Simulation summary

Within DFT-PBE, Re3B [Cmcm] (+2% uniaxial strain along [100]) is found to have a D(E) averaged from about 0.2 eV below to about 0.2 eV above E_F of 0.586 states/eV per atom, a ΔE vs. the undeformed cell of 6.694 meV atom⁻¹ and a σ_uniaxial (tensile > 0) of 8.006 GPa.